Calculated properties

Task: estimate the r²SCAN+rVV10 result for C12H32N2O20P4Sn6 (P-1, #2).
Answer: mean electron effective mass 2.10 electron masses

Q: What does r²SCAN+rVV10 give for silver sulfide (AgS2) (C2/m, #12)?
A: The volume is 20.9 Å³ per atom.

Task: estimate the r2SCAN meta-GGA result for intermetallic Fe2Ni3Rh4 (C2/m, #12).
Answer: states at the Fermi level per eV per atom of its element (Fe 3d) 0.54, states at the Fermi level per eV per atom of its element (Ni 3d) 0.84 and states at the Fermi level per eV per atom of its element (Rh 4d) 0.89

Task: estimate the r2SCAN meta-GGA result for intermetallic LaPdCu2Ga2 (Cmmm, #65).
Answer: unscreened plasma energy of free electrons 5.06 eV, least unscreened plasma energy over polarisations 4.03 eV, lowest plasmon 13.58 eV, plasmonic quality −ε1/ε2 at 633 nm 0.40, sunlight absorbed by an opaque piece 38 % and daylight through a 10 nm film 35 %

Q: What does r2SCAN meta-GGA give for cesium potassium scandium fluoride (Cs2KSc3F12) (R-3m, #166)?
A: The mean Bader charge (Cs) is 0.94 e, the mean Bader charge (K) is 0.91 e, the mean Bader charge (Sc) is 2.25 e and the mean Bader charge (F) is -0.79 e.

Task: estimate the r2SCAN meta-GGA result for intermetallic YScAl2 (P4/mmm, #123) (remark: metallic, and in good metals electrons carry most of the heat).
Answer: bulk over shear modulus 1.77, longitudinal sound speed 5.89 km/s, transverse sound speed 3.34 km/s, mean sound speed 3.71 km/s, Debye temperature 399 K and minimum lattice thermal conductivity 0.91 W/(m K)

Task: estimate the r²SCAN+rVV10 result for Cs2InSn2Br7 (I4/mmm).
Answer: quadrupole coupling size (In) 0.861 MHz, highest NQR line (In) 0.144 MHz, field gradient Vzz (Sn) -0.61 ×10²¹ V/m² and field gradient's asymmetry (Sn) 0.00

Task: estimate the r2SCAN meta-GGA result for intermetallic PdCu5Zn4 (C2/m, #12).
Answer: calculated band gap 0.00 eV